Computed values

* LaBiFe2O6 (R32): DFT (PBE) net spin moment 0.6 μB per atom